Simulation summary

non-crystalline InGaZnO4 formed by cooling at 270 kelvin per picosecond, Ga atom (neighbours O at 1.78, 1.80 and 1.80 Å; nearest metal Ga at 3.17 Å; 2.43 Å from the defect) at an O vacancy (charge +2; the missing O was bonded to 1 In, 1 Ga and 2 Zn; nearest metals In at 2.2 Å, Ga at 2.4 Å, Zn at 2.4 Å, Zn at 2.5 Å and In at 3.6 Å); HSE06 ΔSCF on r2SCAN geometries (remark: not checked against measurements; a learned potential made the glass; without the cell's charged background, about 0.2 eV higher per unit of positive charge); core-level Ga 2p binding-energy shift (relative to its element's mean in the defect-free film) 1.55 eV